Computed values

## (1 1 1)-oriented tellurium surface (Pm-3m, No. 221), 10.9 Å thick layer
r2SCAN+D3(BJ)+SOC results
remark: doubtful
work function Φ: 5.41 eV
expt.: Te (A8, P3121): work function 4.76 eV (photoelectric)

## SrCo4Ge6 (I-42m), (001) surface, 12.8 Å film
SG4 results
work function Φ: 3.93 eV

## (0 0 1)-oriented CrPdAs surface (Pnma, No. 62), 11.3 Å thick layer
HSE06 results
work function Φ: 4.55 eV

## rutile MoO2 (P42/mnm), (110) surface, 9.8 Å film
PBEsol results
remark: doubtful
work function Φ: 4.12 eV
expt.: MoO2 (P21/c): work function 5.9 eV (photoemission spectroscopy)